Calculated properties

Al3PAs2 [Imm2], at 8 GPa by PBEsol → lowest optical phonon at the zone centre (negative if imaginary) 77.61 cm⁻¹, mean lattice thermal conductivity at 300 K 34.58 W/(m K), mean lattice thermal conductivity at 300 K with a single isotope of each element 34.58 W/(m K)